First-principles data

When Pb3SeTe2 (#164) is calculated with GGA-PBEsol, the effective mass of electrons is 0.12 mₑ. We ran rev-vdW-DF2 on sulfur trioxide (#14) and found that its effective mass of electrons is 0.82 mₑ. When Pb2Mg2S3Se (#160) is calculated with GGA-PBEsol, the effective mass of electrons is 0.28 mₑ. We ran r²SCAN on BaSbO3 (#12) (+2.25% uniaxial strain parallel to [001]) and found that its effective mass of electrons is 0.26 mₑ. When moganite (silica) is calculated with r²SCAN, the effective mass of electrons is 0.50 mₑ. In experiments on SiO2 (amorphous), the electron mass is 0.5 m_e (film, tunnelling effective mass, thermally grown thin oxide, Fowler-Nordheim tunnelling). When C2As2F12N2Te4 (#14) (external pressure of 0.5 GPa) is calculated with r2SCAN+D3(BJ) (remark: doubtful), the effective mass of electrons is 2.28 mₑ. We ran r²SCAN on RbCaSbI6 (#149) and found that its effective mass of electrons is 1.15 mₑ. When C2H6O6 (P21/c) is calculated with r2SCAN+D3(BJ)-ATM, the effective mass of electrons is 3.67 mₑ. We ran HSE on Rh4Sb4SeS3 (#146) ((0001) biaxial strain, ε∥ = +3%, ε⊥ = 0) (remark: doubtful) and found that its effective mass of electrons is 2.33 mₑ. We ran r2SCAN+D3(BJ) on C10H3Br2Cl2IN2 (#1) (external pressure of 1 GPa) (remark: doubtful) and found that its effective mass of electrons is 3.69 mₑ. When MgPb4SSe4 (#87) (external pressure of 1.5 GPa) is calculated with GGA-PBEsol, the effective mass of electrons is 0.19 mₑ. We ran r2SCAN-L on Cs2PdTeO6 (#164) and found that its effective mass of electrons is 4.40 mₑ. We ran r²SCAN on K6OSe2 (#164) and found that its effective mass of electrons is 0.34 mₑ. When Mg2Cd2ZnS5 (#160) is calculated with SCAN+rVV10, the effective mass of electrons is 0.28 mₑ. When aluminum titanate (#58) is calculated with GGA-PBEsol, the effective mass of electrons is 2.02 mₑ. When ThRhAs (F-43m) is calculated with r2SCAN+SOC (remark: doubtful), the effective mass of electrons is 0.12 mₑ.